PBE+D3(BJ) predicts that Ti2Sn3S10 in C2/m, no. 12 has a cell parameter a of 21.54 Å, a length of lattice vector b of 3.558 Å, a c-axis length of 8.526 Å, a crystallographic density D_x of 4.086 g/cm^3, an average distance from each atom to its closest neighbor of 2.470 Å and a ∠(a, c) of the conventional cell of 106.1 degrees.